tetragonal SrTiO3, point defect Zn_Ti, charge -1, spin 1/2, about C1 symmetry, nucleus: O with 1 Ti at 1.96 Å, 1 Zn at 2.15 Å and 3 Sr at 2.51 to 3.01 Å, with the most spin
functional: HSE
remark: this charge is never the stable one; some of the distortion may be the host's own
p-orbital spin population in the atom's PAW sphere: 0.445 electrons